* Y2Te3 [Fddd], at 300 K: r²SCAN+rVV10 phonon frequency at which cumulative κ_lat reaches 50% of the total 30 cm⁻¹, phonon frequency at which cumulative κ_lat reaches 90% of the total 84 cm⁻¹
* ScMoO₄ [Pbcn], 600 K: r²SCAN+U phononic part of the thermal conductivity 3.6 W m⁻¹ K⁻¹, isotope-pure lattice thermal conductivity (LTC) 3.6 W m⁻¹ K⁻¹, phonon thermal conductivity κph in grains of size 100 nm 3.1 W m⁻¹ K⁻¹, thermal diffusivity α (lattice only) 1.1 mm²/s, volumetric heat capacity at constant volume 3.32 MJ/(m³ K), Cv-weighted anharmonic phonon linewidth as % of frequency 5.1
* stannite CuZn₂GaSe₄ [I-42m]: r2SCAN rms vibrational amplitude of selenium in the c direction at 298 K 0.094 angstrom, Se RMS displacement ⊥ c at 298 K 0.094 angstrom
* Cu₂CdGeSeS₃ [Cm]: HSE06 + SOC intrinsic thermopower at 900 K with a scattering rate proportional to the density of states -765 uV/K
* MgGa₂Te₄ [I-42m]: r²SCAN+rVV10 per-axis rms displacement of Mg atoms from equilibrium at 298 K 0.132 angstrom, per-axis rms displacement of Ga atoms from equilibrium at 298 K 0.121 angstrom, per-axis rms displacement of Te atoms from equilibrium at 298 K 0.118 angstrom
* AgCoF₃ [R-3c]: r²SCAN+U and HSE06 frequency of the strongest IR mode 431 cm⁻¹, band strength A of the most intense IR absorption 298 km/mol, total IR intensity 1051 km/mol, maximum polar-mode LO frequency ωLO 501 cm⁻¹
* Ba2ScAlS5 [Cmc21], at 300 K: r²SCAN+rVV10 phonon frequency at which cumulative κ_lat reaches 50% of the total 43 cm⁻¹, phonon frequency at which cumulative κ_lat reaches 90% of the total 152 cm⁻¹
* SrGe₆N₈ [Imm2]: r2SCAN (remark: signs depend on the cell's orientation) Pockels coefficient r23 -2.49 pm/V, Pockels coefficient r13 -2.42 pm/V, Pockels coefficient r42 -1.27 pm/V, Pockels coefficient r33 0.35 pm/V, Pockels coefficient r51 0.10 pm/V
* rhombohedral BaTiO₃ [R3m]: r2SCAN per-axis rms displacement of Ba atoms from equilibrium at 0 K 0.034 angstrom, per-axis rms displacement of Ti atoms from equilibrium at 0 K 0.038 angstrom, per-axis rms displacement of O atoms from equilibrium at 0 K 0.057 angstrom
* CrSBr [Pmmn], 600 K: r²SCAN+rVV10 phonon frequency at which cumulative κ_lat reaches 50% of the total 85 cm⁻¹, phonon frequency at which cumulative κ_lat reaches 90% of the total 205 cm⁻¹
* Cu₂BeGeS₄ [I-42m], 600 K: r2SCAN median mean free path of heat carriers 54 nm, median phonon group velocity (heat-carrying modes) 2.8 km/s, median phonon lifetime (heat-carrying modes) 17 ps
* CdBeSe₂ [Pmc2₁]: r2SCAN na 2.417, refractive index nb (E ∥ b) 2.496, refractive index for light polarized along the c axis 2.483